Computed values

rhombohedral TiTaVC₂ (space group R3m)
functional: GGA-PBE
mean atomic volume: 11.7 Å3/atom